Computed values

CsRbBr2F2 [I4mm], at a pressure of 1 GPa by GGA-PBEsol => frequency of the lowest Γ-point optical mode (negative values denote imaginary frequencies) 36.73 cm⁻¹, average ε_∞ 3.004, directionally averaged long-wavelength refractive index 1.733, n_e − n_o 0.436
Hf2N2Se [Immm] by vdW-DF (remark: doubtful: it includes the strain energy of another functional's geometry) => ΔE_f -1.81 eV/atom
Sc2InGaO6 [P-3m1] by GGA-PBEsol (remark: without LO-TO splitting) => highest phonon wavenumber at q = 0 (without LO–TO splitting) 651 cm⁻¹
Sc4SnO2Se [P-6m2] by HSE06 => ΔE_f -1.98 eV/atom